With PBEsol, we obtain for a Cu substitutional on Zn (Cu_Zn) in CoPtZn2 (space group Fm-3m, No. 225) (1 in 16) a lattice parameter a of 5.872 Å, a mean dopant–neighbour distance over the 8 closest atoms of 2.537 Å and a ΔV/V (per-atom volumes) of -0.300 %.
With HSE06, we obtain for a Se substitutional on Cl (Se_Cl) (site 2 of 2) in KLaIn2Cl6 (space group R3, No. 146) (1 in 18) a theoretical largest energy gap near the Fermi level of 2.196 eV, a theoretical HOMO-LUMO energy gap ΔE_HL of 0.980 eV, a total spin magnetic moment of the cell of 1 Bohr magnetons and a largest atomic spin magnetic moment of 0.334 Bohr magnetons.
Calculations on NiHfAs2 (space group P4/nmm) with LDA yield a bulk modulus B of 157 GPa.
With r2SCAN+SOC, we obtain for the Ba2P (001) surface (space group Fd-3m, No. 227) (13.1 Å film) a surface formation energy of 0.33 J m⁻².
With DD-RSH-CAM, we obtain for a Sb substitutional on Si (Sb_Si) in Al2SiO5 (space group Pnnm, No. 58) (1 in 4) (remark: doubtful: differences from other cells or methods may come from unequal k-meshes, smearings or other settings) a largest atomic spin magnetic moment of 0.175 Bohr magnetons.
Calculations on MnPdS2 (space group R-3m, No. 166) with HISS yield a largest atomic spin magnetic moment of 3.421 Bohr magnetons.
With r2SCAN, we obtain for an In substitutional on Zn (In_Zn) (site 2 of 5) in Y2AuZn7 (space group C222, No. 21) (1 in 21) (remark: doubtful: the k-mesh, or the interpolation on it, may be too coarse) a lattice parameter a of 5.774 Å, a b of 5.789 Å, a unit-cell edge length c of 10.93 Å and a mean dopant–neighbour distance over the 8 closest atoms of 2.773 Å.
Calculations on the Cu2NiO3 (010) surface (space group Pmmn, No. 59) (4.7 Å film) with PBEsol (remark: not the ground state; doubtful) yield a net magnetic moment μ of 0.03 μB per atom.
Calculations on the (101) surface of La2NiAl4Ge2 (space group I4/mmm) (16.6 Å film) with LDA yield a density of states within about 0.2 eV of the Fermi energy of 0.471 states/eV per atom.
Calculations on a neutral Al-on-Ge antisite in Fe2AlGe (space group P4/mmm) (32-atom cell) with PBEsol yield a density of states within about 0.4 eV of the Fermi energy of 0.907 states/eV per atom, a spin polarisation of the electronic states near the Fermi level of -18.44 % and a largest atomic spin magnetic moment of 0.241 Bohr magnetons.
Calculations on SiO2 (space group I-42d) with HSE06 yield a theoretical largest energy gap near the Fermi level of 7.739 eV and a theoretical HOMO-LUMO energy gap ΔE_HL of 7.739 eV. In the lab, SiO2 (amorphous, fused silica) shows a band gap of 9.0 eV (298 K).
With PBEsol, we obtain for Nb4Pd3Pt9 (space group Cm) an atomic volume of 15.3 Å³ per atom.